Simulation summary

Formula, Space group, Case, Method, Remark, Result
chalcopyrite CuInSe2, "I-42d, No. 122", -, LDA, -, calculated ε(lowest unoccupied) − ε(highest occupied) 0.021 eV
trigonal Hg2ZnSe3, "P3m1, No. 156", "phosphorus substituting for selenium (next to 4 Hg), 1 in 12", r²SCAN+D3(BJ)-ATM, -, calculated ε(lowest unoccupied) − ε(highest occupied) 0.000 eV
wurtz-stannite Ag2CdSiS4, -, "vanadium substituting for silver, 1 in 8", HSE, -, calculated ε(lowest unoccupied) − ε(highest occupied) 0.236 eV; net spin magnetic moment per cell 3.999 Bohr magnetons; max. atomic spin moment ms 2.901 Bohr magnetons
Ga5Al3Se7S, P3m1, "P substituting for Se (site 3 of 7), 14.3% P", HSE06+D3(BJ), -, calculated ε(lowest unoccupied) − ε(highest occupied) 0.000 eV
orthorhombic BaSiO3, -, "gallium substituting for silicon, 1 in 8", DD-RSH-CAM, -, calculated ε(lowest unoccupied) − ε(highest occupied) 5.195 eV; net spin magnetic moment per cell 1 Bohr magnetons; max. atomic spin moment ms 0.839 Bohr magnetons
monoclinic ordered Ge0.3125Si0.6875, "Cm, No. 8", "neutral silicon-site vacancy (site 3 of 11), 32-atom cell", HSE, -, calculated ε(lowest unoccupied) − ε(highest occupied) 0.000 eV
monoclinic Hf4S3Se4Te, "Pm, No. 6", "neutral selenium on the sulfur site (site 3 of 3), 24-atom cell", rVV10, -, calculated ε(lowest unoccupied) − ε(highest occupied) 0.000 eV
triclinic CuPtF6, "P-1, No. 2", "chromium substituting for copper (site 1 of 2), 1 in 6", B3LYP, "doubtful: the k-mesh, or the interpolation on it, may be too coarse", calculated ε(lowest unoccupied) − ε(highest occupied) 0.332 eV
trigonal K2PdF6, "P-3m1, No. 164", "neutral palladium self-interstitial, 27-atom cell", GW (G0W0 from r²SCAN), -, calculated ε(lowest unoccupied) − ε(highest occupied) 2.781 eV
LaAgO, P4/nmm, "Mn substituting for Ag, 1 in 8", HSEsol, "doubtful: the moment doesn't fit the electron count, so bands are partly filled on this k-mesh", calculated ε(lowest unoccupied) − ε(highest occupied) 0.000 eV; net spin magnetic moment per cell 5 Bohr magnetons; max. atomic spin moment ms 4.515 Bohr magnetons
stannite Cu2CdSiTe4, "I-42m, No. 121", "germanium substituting for tellurium, 12.5% Ge", LDA, -, calculated ε(lowest unoccupied) − ε(highest occupied) 0.000 eV
orthorhombic Cu2CdSnS4, "Pmn2_1, No. 31", -, PBE0, -, calculated ε(lowest unoccupied) − ε(highest occupied) 1.947 eV